Calculated properties

rev-vdW-DF2 predicts that the reaction Me-amd* → CH3NC(CH3)NCH2* + H* on Rh(111) (Me-amd: N,N'-dimethylacetamidinate) (remark: this method missed its lab check) has an activation energy from the adsorbed reactant of 0.46 eV. r2SCAN+rVV10 with HSE06 band edges + a hydrogenic model with r2SCAN's band mass gives a N atom occupying a Te lattice site (N_Te) in zinc-blende ZnTe (under the most favourable growth conditions for the dopant, Δμ_N = -1.03 eV and Δμ_Te = -1.07 eV relative to the elemental phases) (remark: not checked against measurements) a formation energy in the 0 charge state with the Fermi level at the valence band maximum of 2.77 eV. r2SCAN+rVV10 gives a tetragonal PbTiO₃(001) film (space group P4mm) between two short-circuited SrO-terminated SrVO₃(001) electrodes (17 cation planes thick, ending in TiO2, cubic perovskite SrVO3 strained to fit the film, abrupt single-domain model, planes counted from the interface that the polarization points away from) (remark: not checked against measurements) an out-of-plane polar cation–anion displacement δ_z in cation plane 7 of 0.24 Å, an out-of-plane polar cation–anion displacement δ_z in cation plane 8 of 0.30 Å, an out-of-plane polar cation–anion displacement δ_z in cation plane 9 of 0.24 Å, an out-of-plane polar cation–anion displacement δ_z in cation plane 10 of 0.30 Å, an out-of-plane polar cation–anion displacement δ_z in cation plane 11 of 0.24 Å and an out-of-plane polar cation–anion displacement δ_z in cation plane 12 of 0.30 Å. r²SCAN gives the (0001) intrinsic stacking fault with ...ABABCACA... stacking in titanium (Ti) [P6₃/mmc, no. 194] (remark: not checked against measurements) a fault energy per unit area of 343 mJ/m² and an unrelaxed fault energy of 349 mJ/m². r²SCAN gives YRuSi [Pnma, no. 62] (DFT-r2SCAN optimised structure, b_0 < a_0 < c_0) a ballistic-limit conductance per cross-sectional area, current crossing the (001) plane of 0.439 ×10¹⁵ S/m², a ballistic-limit conductance per cross-sectional area, current crossing the (100) plane of 0.309 ×10¹⁵ S/m², a ballistic-limit conductance per cross-sectional area, current crossing the (010) plane of 0.562 ×10¹⁵ S/m², a ballistic-limit conductance per cross-sectional area, current crossing the (110) plane of 0.504 ×10¹⁵ S/m², a ballistic-limit conductance per cross-sectional area, current crossing the (101) plane of 0.379 ×10¹⁵ S/m² and a ballistic-limit conductance per cross-sectional area, current crossing the (011) plane of 0.537 ×10¹⁵ S/m². r2SCAN+rVV10 gives a Mo atom (in Cl2MoO2; bonded to 2 O and 2 Cl, and to Si of the surface) of reacted MoO2Cl2 (inserted into a surface Si-Si bond) on Si(100)-(2×1), with one OH and one H on each dimer, and every OH on the same side of the row (coverage 0.85 per nm²) (remark: other products may be lower) a Mo-O bond length (min) of 1.66 Å, a maximum bond distance r_max(Mo–O) of 1.85 Å, a Mo-Cl bond length (min) of 2.33 Å, a maximum bond distance r_max(Mo–Cl) of 2.35 Å, a Mo–Si bond length to the surface of 2.59 Å and a z − z(top heavy atom of the adsorbate-free surface) of 0.7 Å. r2SCAN+rVV10 gives the band of the torsion of OH bonded to Ga (mixed with the skeletal bend at Ga bonded to four O; the lower in wavenumber of 2 such; 3 modes per cell) on hydroxylated β-Ga2O3(010), with 5.8 terminal OH and 5.8 bridging OH per nm² (1.4 nm² cell) (remark: not checked against measurements; noisy force constants; less sure, as it couples to atoms that were held) an absolute IR intensity A per cell (E-field perpendicular to the surface) of 3.0 km/mol. harmonic transition-state theory on r2SCAN+rVV10//rev-vdW-DF2 predicts that the reaction Ru(tmm)(CO)3* → Ru(CO)3* + tmm* on Ru(0001) precovered with 3.1 tmm per nm² (1.59 nm² cell, tmm: trimethylenemethane) (remark: the same calculation in rev-vdW-DF2 missed its lab check on clean surfaces' barriers; only an estimate, as no saddle converged; may be too fast, as any rise to the separated fragments isn't counted) has a log₁₀ of the forward rate constant k_f (s⁻¹) at 200 °C of -8.8, a log₁₀ of the forward rate constant k_f (s⁻¹) at 300 °C of -5.8, a log₁₀ of the forward rate constant k_f (s⁻¹) at 400 °C of -3.6 and a log10(s_r) at 300 °C, with s_r the reactive sticking coefficient without blocking by the layer of -18.2.